Computed values

Y3Si2O8Cl(110) surface (Pnma), top layer 2 O (out of O3Cl), then OCl (out of O3Cl) and O by r2SCAN meta-GGA -> surface energy 1.12 J/m2
Ni8Ir (I4/mmm), (110) surface, ending in 3 Ni over Ni2Ir by r2SCAN meta-GGA -> surface energy 2.49 J/m2
CeNiGa2(131) surface (Cmmm), top layer Ni, then Ga by r2SCAN meta-GGA -> surface energy 1.19 J/m2
Ti13S24(001) surface (P-1), top layer S (out of 4 S), then half a plane of Ti, 3 S (out of 4 S), 2 Ti, 4 S, 2 Ti, 4 S and 3 Ti by r2SCAN meta-GGA -> surface energy 0.50 J/m2
PtAg3(111) surface (Pm-3m), top layer PtAg3, then PtAg3 by r2SCAN meta-GGA -> surface energy 1.08 J/m2
Ga2TeSe4(110) surface (I4/m), top layer half a plane of Te, then Se by r2SCAN+rVV10 -> surface energy 0.37 J/m2
NbSn2(010) surface (Fddd), top layer half a plane of Nb2Sn2, then Sn by r2SCAN meta-GGA -> surface energy 1.16 J/m2
zinc-blende BeS (F-43m), (110) surface, ending in BeS over BeS by r2SCAN meta-GGA -> surface energy 0.71 J/m2
In3Te4(10-14) surface (R-3m), top layer Te, then In by r2SCAN+rVV10 -> surface energy 0.42 J/m2
YbRh2Ge2(103) surface (I4/mmm), top layer Rh, then Ge by r2SCAN meta-GGA -> surface energy 1.33 J/m2
Eu2Cu(SO4)2(TeO3)2(011) surface (P-1), top layer half a plane of O, then O, half a plane of S, O, half a plane of O and Eu by r2SCAN meta-GGA -> surface energy 0.48 J/m2
SrCu2As2 (I4/mmm), (103) surface, ending in Cu over As by r2SCAN meta-GGA -> surface energy 0.40 J/m2